Computed values

| crystal | space group | case | theory | remark | result |
|---|---|---|---|---|---|
| zirconium mononitride | Fm$\bar{3}$m | in tension along [110], other stresses relaxed | r2SCAN | - | transverse strain ε$_⊥$ orthogonal to [001] and the load under an applied tensile strain of 15% -4.0 %; transverse strain ε$_⊥$ orthogonal to [001] and the load under an applied tensile strain of 17.5% -4.4 %; transverse strain ε$_⊥$ orthogonal to [001] and the load under an applied tensile strain of 20% -4.8 % |
| cadmium(II) selenide | P6$_3$mc | wurtzite structure, in tension along [0001], other stresses relaxed | r2SCAN | - | transverse strain ε$_⊥$ orthogonal to [2$\bar{1}$$\bar{1}$0] and the load under an applied tensile strain of 1% -0.3 %; transverse strain ε$_⊥$ orthogonal to [2$\bar{1}$$\bar{1}$0] and the load under an applied tensile strain of 2.5% -0.8 %; transverse strain ε$_⊥$ orthogonal to [2$\bar{1}$$\bar{1}$0] and the load under an applied tensile strain of 5% -1.5 %; transverse strain ε$_⊥$ orthogonal to [2$\bar{1}$$\bar{1}$0] and the load under an applied tensile strain of 7.5% -2.2 %; transverse strain ε$_⊥$ orthogonal to [2$\bar{1}$$\bar{1}$0] and the load under an applied tensile strain of 10% -2.7 %; transverse strain ε$_⊥$ orthogonal to [2$\bar{1}$$\bar{1}$0] and the load under an applied tensile strain of 12.5% -3.2 % |
| aluminium | Fm$\bar{3}$m | under a constant hydrostatic pressure of 8 GPa, in tension along [111], other stresses relaxed, stress and strain counted from the hydrostatic state | r2SCAN | past the first instability in r2SCAN | transverse strain ε$_⊥$ orthogonal to [1$\bar{1}$0] and the load under an applied tensile strain of 17.5% -2.8 % |
| MoP | P-6m2 | WC-type structure, in tension along [0001], other stresses relaxed | r2SCAN | - | transverse strain ε_[2$\bar{1}$$\bar{1}$0] under an applied tensile strain of 15% -4.9 % |
| germanium | Fd$\bar{3}$m | ordered alloy with C substituting for 1 of 16 Ge atoms, neutral Ge15C cell of symmetry F-43m, in tension along [111], other stresses relaxed | r2SCAN | - | transverse strain ε_[1$\bar{1}$0] under an applied tensile strain of 15% -1.5 %; transverse strain ε_[1$\bar{1}$0] under an applied tensile strain of 17.5% -1.6 %; transverse strain ε_[1$\bar{1}$0] under an applied tensile strain of 20% -1.6 % |
| nickel monogermanide | Pnma | MnP-type structure, axes b < a < c, in tension along [010], other stresses relaxed | r2SCAN | - | transverse strain ε$_⊥$ orthogonal to [100] and the load under an applied tensile strain of 11.2% -2.8 %; transverse strain ε$_⊥$ orthogonal to [100] and the load under an applied tensile strain of 11.9% -3.0 %; transverse strain ε$_⊥$ orthogonal to [100] and the load under an applied tensile strain of 12.2% -2.2 %; transverse strain ε$_⊥$ orthogonal to [100] and the load under an applied tensile strain of 12.5% 3.5 % |
| rhodium aluminide | Pm$\bar{3}$m | in tension along [111], other stresses relaxed | r2SCAN | - | transverse strain ε_[1$\bar{1}$0] under an applied tensile strain of 1% -0.3 %; transverse strain ε_[1$\bar{1}$0] under an applied tensile strain of 2.5% -0.6 %; transverse strain ε_[1$\bar{1}$0] under an applied tensile strain of 5% -1.3 %; transverse strain ε_[1$\bar{1}$0] under an applied tensile strain of 7.5% -1.9 %; transverse strain ε_[1$\bar{1}$0] under an applied tensile strain of 10% -2.5 %; transverse strain ε_[1$\bar{1}$0] under an applied tensile strain of 12.5% -3.1 % |
| copper | Fm$\bar{3}$m | in tension along [211], other stresses relaxed | r2SCAN | - | transverse strain ε$_⊥$ orthogonal to [01$\bar{1}$] and the load under an applied tensile strain of 1% -0.2 %; transverse strain ε$_⊥$ orthogonal to [01$\bar{1}$] and the load under an applied tensile strain of 2.5% -0.5 %; transverse strain ε$_⊥$ orthogonal to [01$\bar{1}$] and the load under an applied tensile strain of 5% -1.2 %; transverse strain ε$_⊥$ orthogonal to [01$\bar{1}$] and the load under an applied tensile strain of 7.5% -2.0 % |
| tungsten disulphide | P6$_3$/mmc | 2H polytype, in tension along [0001], other stresses relaxed | r2SCAN+rVV10 | - | transverse strain ε$_⊥$ orthogonal to [2$\bar{1}$$\bar{1}$0] and the load under an applied tensile strain of 1% 0.0 %; transverse strain ε$_⊥$ orthogonal to [2$\bar{1}$$\bar{1}$0] and the load under an applied tensile strain of 2.5% -0.1 %; transverse strain ε$_⊥$ orthogonal to [2$\bar{1}$$\bar{1}$0] and the load under an applied tensile strain of 5% -0.1 %; transverse strain ε$_⊥$ orthogonal to [2$\bar{1}$$\bar{1}$0] and the load under an applied tensile strain of 7.5% -0.1 %; transverse strain ε$_⊥$ orthogonal to [2$\bar{1}$$\bar{1}$0] and the load under an applied tensile strain of 8.8% -0.1 %; transverse strain ε$_⊥$ orthogonal to [2$\bar{1}$$\bar{1}$0] and the load under an applied tensile strain of 10% -0.1 % |
| gallium(III) antimonide | F$\bar{4}$3m | under a constant hydrostatic pressure of 4 GPa, in tension along [100], other stresses relaxed, stress and strain counted from the hydrostatic state | r2SCAN | - | transverse strain ε_[010] under an applied tensile strain of 27.5% -7.0 %; transverse strain ε_[010] under an applied tensile strain of 28.7% -7.5 %; transverse strain ε_[010] under an applied tensile strain of 30% -8.3 % |
| NbN | Fm-3m | under a constant hydrostatic pressure of 8 GPa, in tension along [111], other stresses relaxed, stress and strain counted from the hydrostatic state | r2SCAN | in r2SCAN the structure is unstable, or nearly so, even before it's strained | transverse strain ε$_⊥$ orthogonal to [1$\bar{1}$0] and the load under an applied tensile strain of 55% -9.9 %; transverse strain ε$_⊥$ orthogonal to [1$\bar{1}$0] and the load under an applied tensile strain of 57.5% -10.0 %; transverse strain ε$_⊥$ orthogonal to [1$\bar{1}$0] and the load under an applied tensile strain of 60% -10.2 % |